Simulation summary

Crystal, Space group, Case, Functional, Remark, Result
monoclinic ZrO2, P21/c, "Cl on O's site next to Y on Zr's site, charge -1, spin 1/2, on the O site with 3 Zr at a mean 2.09 Å, about C1 symmetry, nucleus: Zr with 7 O at 2.00 to 2.34 Å, 3.29 Å from the atom with the most spin", DFT-HSE06, "hardly checked against measurements for such a metal; the orbital term is left out, and may be large; the isotropic part lacks core polarization", axial ⁹¹Zr hyperfine coupling b (A∥ = a + 2b) -0.52 MHz
a C vacancy near the interface of SiO2 on 4H-SiC(1-100), -, "1.2 Å into the 4H-SiC from interface 2, at a site bonded to 4 Si", TASK, one site in one model; the carrier is trapped on other atoms nearby; involves a charge that breaks a bond of the interface's own; the same calculation in HSE06 missed its lab check, transition level above valence band of 4H-SiC (0/-2) 2.39 eV
a-In–Ga–Zn–O with cation ratio In:Ga:Zn = 3:2:1, -, "In atom (bonded to 6 O; 3.61 Å from the defect) at an O vacancy holding one H (charge -1; as H on metal; the missing O was bonded to 1 In, 1 Ga and 1 Zn; nearest metals In at 1.9 Å, Ga at 2.0 Å, Zn at 2.4 Å, In at 2.5 Å and Ga at 3.0 Å)", DFT-r2SCAN, "not checked against measurements; a learned potential made the glass; it may ionize in a larger cell; metals trap two of the electrons, and in HSE06 such forms are almost never as stable as charge +1; includes a lasting rearrangement of the glass; without the cell's charged background, about 0.2 eV higher per unit of positive charge; with the core hole its sign may differ", initial-state In 1s binding-energy shift (relative to its element's mean in the defect-free film) 0.21 eV; initial-state In 1s binding-energy shift (relative to the same atom without the defect) 0.13 eV
H/Si(001)-(2×1), -, "band of the bend of SiH bonded to two Si and Sn (mixed with the bend of SiH bonded to three Si; the higher in wavenumber of 2 such; one mode per cell) at the reacting site before the step H* + H* → H2(g) (at neighbouring atoms of two dimers in one row (Si-H and Sn-H)), 2.4 nm² per periodic cell", rev-vdW-DF2, -, harmonic wavenumber 598 cm-1
HCOOH* dissociating to CHOH* + O* on Rh(111) at 2.5 Me-amd/nm², -, "1.57 nm² cell, Me-amd: N,N'-dimethylacetamidinate", harmonic transition-state theory on RPBE//rev-vdW-DF2, "the barrier may be too high, as the path starts above the reactants' lowest state; any barrier to entering the layer is left out", "log10 of the reaction probability per collision from the gas (300 °C, if the layer doesn't block it) -17.0"
α-quartz SiO2, -, "complex formed by a S atom occupying an O lattice site and a Ga atom occupying a Si lattice site (S_{O}–Ga_{Si}), charge +2, spin 1/2, about C1 symmetry, nucleus: O with 2 Si at 1.59 to 1.63 Å, 3.85 Å from the atom with the most spin", DFT-HSE06, -, isotropic ¹⁷O hyperfine coupling a -3.06 MHz; axial ¹⁷O hyperfine coupling b (A∥ = a + 2b) -0.68 MHz; quadrupole coupling eQVzz/h of ¹⁷O -5.70 MHz; field-gradient asymmetry η 0.21; net spin on the atom (in its Voronoi cell) 0.003 electrons; net p spin on the atom (in its PAW sphere) 0.002 electrons
interstitial F at the coincidence interface of tetragonal MoSi2(110) with N-terminated TiN(111), -, "one solute atom per 0.71 nm², matched at 4:9 surface cells, rotated by 0.1°, TiN strained by 0.9% and 0.6%", RPBE, "the same calculation in r2SCAN missed its lab check; an idealized interface, with no sites tried inside the TiN; the fracture surfaces are metastable", Rice-Wang change in the work of separation per solute atom (negative if embrittling) (solute on the MoSi2 fracture surface) -2.29 eV
Zr2Al2O7 in the amorphous state, -, "reaction Al-O + H2 → Al-H + H-O of one molecule with one Al-O bond, for cleavage of an individual 1.81 Å Al–O bond chosen for a low-lying transition state, target Al bearing 5 O, departing O shared by 1 Al and 2 Zr at 101° and 125° to that bond", transition-state theory on r2SCAN+rVV10, not checked against measurements; a learned potential made the glass; other bonds change too; the attacked bond doesn't fully break; no tunnelling or back reaction, "log10 of the prefactor in s⁻¹ (including the zero-point term, 25 °C) 14.1; log10 of the prefactor in s⁻¹ (including the zero-point term, 400 °C) 13.4; log10 of the prefactor in s⁻¹ (including the zero-point term, 900 °C) 13.1"